Compound & Symmetry & System & measured & Theory & Remark & Calculated VBM–CBM gap [eV] \\
\hline
ferruccite (NaBF4) & Cmcm & - & - & HSE06 & - & 10.4 \\
AlBN$_{2}$ & #115 & - & - & HSE06 & - & 4.4 \\
double perovskite Ca$_{2}$FeWO$_{6}$ & #14 & - & - & r2SCAN+U & - & 1.8 \\
CaZnTaN$_{3}$ & #9 & - & - & HSE06 & - & 3.9 \\
Ag$_{2}$InBO$_{4}$ & #82 & - & - & r²SCAN & - & 0.3 \\
SnO (tin(II) oxide) & #64 & - & SnO (P4/nmm): band gap 0.7 eV (indirect, optical absorption) & HSE06 & - & 2.1 \\
AgSi$_{2}$As$_{3}$ & #44 & - & - & HSE06+D3 & - & 0.1 \\
Ta$_{6}$Si$_{2}$O$_{9}$N$_{2}$ & #164 & - & - & r²SCAN & - & 0.1 \\
Sr$_{2}$Br$_{3}$F$_{13}$ & #2 & - & - & PBE0 & - & 6.0 \\
Ca$_{3}$Sc$_{2}$Ta$_{2}$Mo$_{3}$O$_{20}$ & #15 & - & - & HSE06 & - & 4.7 \\
CuGaGeSiAs$_{2}$P$_{2}$ & #1 & - & - & HSE06 & - & 1.4 \\
DyLuS$_{3}$ & #62 & non-spin-polarized & - & r2SCANh & 4f levels left out & 3.1 \\
Cu$_{3}$SeS$_{2}$ & #44 & - & - & r²SCAN & - & 0.0 \\
stannite Cu2ZnGeS4 & I-42m & - & band gap 2.25 eV (stannite, 300 K, direct) & HSE06 & - & 1.7 \\
Ni$_{2}$Zr$_{3}$S$_{6}$ & #146 & - & - & HSE06 & - & 0.7 \\
YTiTaO6 & P3 & start: r²SCAN & - & GW (G0W0@r2SCAN) & - & 5.6 \\